Calculated properties

[TASK] Ba3O2Te in P-3m1: calculated E_gap = 1.78 eV
[TASK] BaP3 in C2/m, +2% biaxial strain in the (100) plane: calculated Eg^dir = 1.360 eV